First-principles data

F7 Sc1 Sn1 [No. 4]; HSE06; ion-clamped dielectric constant 2.24; refractive index 1.50; Δn 0.018; sub-bandgap reflectance 0.040; αel 8.29 Å³ per formula unit
In1 Sc1 Se2 [No. 166]; r2SCAN and r2SCAN+rVV10; ion-clamped dielectric constant 10.8; ionic dielectric constant ε_ion 29.9; refractive index 3.29; Δn 0.339; sub-bandgap reflectance 0.285; αel 18.3 Å³ per formula unit
I2 Mg1 O6 [No. 4]; r2SCAN; ion-clamped dielectric constant 3.45; ionic dielectric constant ε_ion 3.31; refractive index 1.86; Δn 0.108; sub-bandgap reflectance 0.090; αel 14.4 Å³ per formula unit
YInGeS4 [P21]; HSE06; ion-clamped dielectric constant 6.21; refractive index 2.49; Δn 0.140; sub-bandgap reflectance 0.183; αel 25.9 Å³ per formula unit
Cr1 S3 Sn1 [No. 148]; HSE06; ion-clamped dielectric constant 8.48; refractive index 2.91; Δn 0.385; sub-bandgap reflectance 0.239; αel 17.8 Å³ per formula unit
Li2 Nb4 O11 [No. 12]; r2SCAN and r2SCAN+rVV10 (remark: has imaginary modes); ion-clamped dielectric constant 3.83; refractive index 1.96; Δn 0.253; sub-bandgap reflectance 0.105; αel 26.8 Å³ per formula unit; max. polar LO freq. 967 cm-1
Cr1 Nb1 O6 Zr1 [No. 102]; r2SCAN+U and HSE06; ion-clamped dielectric constant 5.04; ionic dielectric constant ε_ion 27.0; refractive index 2.24; Δn 0.135; sub-bandgap reflectance 0.147; αel 14.2 Å³ per formula unit
Nb2 O6 Sn1 [No. 15]; HSE06; ion-clamped dielectric constant 5.73; refractive index 2.39; Δn 0.250; sub-bandgap reflectance 0.169; αel 17.1 Å³ per formula unit
As4 Mg1 Si2 Zn1 [No. 82]; r2SCAN; ion-clamped dielectric constant 9.90; ionic dielectric constant ε_ion 1.95; refractive index 3.15; Δn 0.039; sub-bandgap reflectance 0.268; αel 32.1 Å³ per formula unit
As12 Sn3 Sr14 [No. 146]; HSE06; ion-clamped dielectric constant 9.19; refractive index 3.03; Δn 0.032; sub-bandgap reflectance 0.254; αel 149 Å³ per formula unit
Al10 O19 Si2 [No. 6]; HSE06; ion-clamped dielectric constant 2.59; refractive index 1.61; Δn 0.041; sub-bandgap reflectance 0.055; αel 28.7 Å³ per formula unit
spinel CdIn2O4 [Fd-3m]; HSE06; ion-clamped dielectric constant 4.01; refractive index 2.00; Δn 0.000; sub-bandgap reflectance 0.111; αel 11.6 Å³ per formula unit
Gd1 Rb1 Te4 [No. 125]; r2SCAN+rVV10 and PBEsol; ion-clamped dielectric constant 11.4; ionic dielectric constant ε_ion 2.85; refractive index 3.38; Δn 1.587; sub-bandgap reflectance 0.295; αel 39.3 Å³ per formula unit
C2 K2 Pt1 [No. 164]; r2SCAN; ion-clamped dielectric constant 6.87; ionic dielectric constant ε_ion 4.34; refractive index 2.62; Δn 1.950; sub-bandgap reflectance 0.200; αel 18.7 Å³ per formula unit
O8 V3 Zn2 [No. 186]; HSE06; ion-clamped dielectric constant 5.22; refractive index 2.28; Δn 0.436; sub-bandgap reflectance 0.153; αel 19.1 Å³ per formula unit
Ba2 S4 Si1 [No. 62]; r2SCAN and r2SCAN+rVV10; ion-clamped dielectric constant 4.77; ionic dielectric constant ε_ion 9.97; refractive index 2.18; Δn 0.057; sub-bandgap reflectance 0.138; αel 24.1 Å³ per formula unit
Mg1 Na2 O4 Si1 [No. 7]; HSE06; ion-clamped dielectric constant 2.35; refractive index 1.53; Δn 0.009; sub-bandgap reflectance 0.044; αel 7.46 Å³ per formula unit [measured: Mg1 Na2 O4 Si1 (isometric): refractive index 1.523 (at 589 nm)]
Cu2WSe4 [P-42m]; HSE06; ion-clamped dielectric constant 6.12; refractive index 2.47; Δn 0.336; sub-bandgap reflectance 0.180; αel 25.2 Å³ per formula unit
Bi1 F6 In1 [No. 148]; HSE06; ion-clamped dielectric constant 2.40; refractive index 1.55; Δn 0.028; sub-bandgap reflectance 0.046; αel 10.3 Å³ per formula unit
C8H6O5Zn [C2/c]; r2SCAN and r2SCAN+rVV10; ion-clamped dielectric constant 2.91; ionic dielectric constant ε_ion 2.16; refractive index 1.71; Δn 0.338; sub-bandgap reflectance 0.068; αel 18.4 Å³ per formula unit
F4 Rh1 [No. 43]; PBEsol+U; ion-clamped dielectric constant 3.63; ionic dielectric constant ε_ion 1.32; refractive index 1.90; Δn 0.237; sub-bandgap reflectance 0.097; αel 7.17 Å³ per formula unit
Cu2 S1 Si1 Te3 Zn1 [No. 8]; HSE06; ion-clamped dielectric constant 8.45; refractive index 2.91; Δn 0.144; sub-bandgap reflectance 0.238; αel 32.9 Å³ per formula unit
FeSi-type RuSi [No. 198]; r2SCAN; ion-clamped dielectric constant 34.5; ionic dielectric constant ε_ion 15.2; refractive index 5.88; Δn 0.000; sub-bandgap reflectance 0.503; αel 5.70 Å³ per formula unit
C20H18F4N2NiO6 [No. 2]; HSE06; ion-clamped dielectric constant 2.53; refractive index 1.59; Δn 0.220; sub-bandgap reflectance 0.052; αel 40.4 Å³ per formula unit